Simulation summary

lithium cobalt oxide (Li3CoO4) (#2) by a learned potential, quasi-harmonic to first order, on a structure that the potential relaxed and DFT didn't → mean linear thermal expansivity at room temperature calculated with a machine-learned force field (MLFF) 19.4 ppm/K, average Grüneisen parameter at room temperature from a machine-learning potential 1.44, thermal pressure coefficient αK_T at room temperature (MLIP) 5.46 MPa/K
magnesium nickel boride (MgNiB) (#62) by r²SCAN → magnetization M 0.00 μB per atom
NbSbO4 (Pna21) by r2SCAN, static, by perturbation theory → static powder d_eff 4.01 pm/V, largest zero-frequency second-harmonic coefficient d for co-polarized fields 6.65 pm/V
Rb2Sr(TeO3)2 (R-3) by GGA-PBEsol → fraction of the positive thermal expansion canceled by negative-Grüneisen modes at room temperature (PBEsol) 0.0 %
ScAl3 (scandium trialuminide) (#139) by r²SCAN → cell volume per atom 17.3 Å^3/atom
Na3SbBr6 (#148) by r2SCAN+rVV10 → quadrupole coupling eQV_zz of ¹²¹Sb 0.44 mm/s
LiTi2MoIn2 (P4/mmm) by r²SCAN → cell volume per atom 17.7 Å^3/atom
cadmium tin diphosphide chalcopyrite by r2SCAN+rVV10 → density ρ 4.83 g/cm3, energy above the lowest-energy combination of other phases -31 meV/atom, energy of cohesion 3.13 eV/atom [experimental value: density 4.853 g/cm³ (chalcopyrite, X-ray)]
In2Ti4BC (#164) by r²SCAN → cell volume per atom 15.6 Å^3/atom
PbTlBO3 (#143) by r²SCAN → formation energy -1.71 eV/atom
cesium cadmium arsenide (CsCd4As3) (#123) by evGW0 from PBE → smallest direct gap from eigenvalue self-consistent GW0 0.74 eV
SrIn6Bi intermetallic (#123) by r2SCAN, for the best-conducting or the mean polarisation → lowest plasmon energy for the most conductive or the average polarisation 11.48 eV
potassium platinum sulfide (K2PtS2) (#71) by PBEsol, on the structure from r2SCAN+rVV10 → optical dielectric constant ε_∞ (PBEsol) 5.54
calcium beryllium tungsten oxide (Ca3Be3W2O12) (#230) by r2SCAN, of the electrons alone, at long wavelengths → refractive index n 2.047, optical anisotropy Δn 0.000
CaPdSn (Pnma) by r2SCAN, for the best-conducting or the mean polarisation (remark: above a zero of ε1 at 2.07 eV that is too damped to count) → lowest plasmon energy for the most conductive or the average polarisation 12.66 eV
CaTe2Br (#63) by LDA → cell volume per atom 27.8 Å^3/atom
Y6B7F6 (#38), compare: mixture by LDA → DFT-LDA atomic volume 12.73 Å^3/atom, E_form calculated within the LDA -2.148 eV/atom
Zr2Te4O11Cl2 (#2) by DD-r2SCANH with spin-orbit coupling → DD-r2SCANH minimum direct gap minus fundamental gap 0.10 eV
KSnBr3 (potassium tin tribromide) (#11) by r2SCAN+rVV10 → magnetization M 0.00 μB per atom
Sm2SiO4Te (#57), temperature: 300 by r²SCAN → largest eigenvalue of κ_lat (r2SCAN, phonon BTE, T = 300 K) 3.37 W/(m K), mean κ_lat at room temperature with no phonon–isotope scattering (r2SCAN phonon BTE) 2.74 W/(m K), r2SCAN BTE 4ph share of heat-carrying phonon scattering at room temperature 8 %, phonon MFP at 50% of cumulative κ_L at room temperature from the Boltzmann transport equation with r2SCAN 13.9 nm
LaB2O4Cl (#2) by r²SCAN → high-frequency dielectric constant 3.26, frequency of the lowest-lying optical mode 68 cm⁻¹, max. Gamma-point phonon frequency (incl. LO/TO splitting) 1565 cm⁻¹, inverse effective dielectric constant (1/ε_∞ − 1/ε_0) 0.208
BaRh intermetallic (#166) by r²SCAN → magnetization M 0.35 μB per atom
MgPdPt (Cmmm) by r²SCAN → magnetization M 0.00 μB per atom
Nb4CoBe intermetallic (#97) by r²SCAN (remark: the magnetic order is undecided) → magnetization M 0.00 μB per atom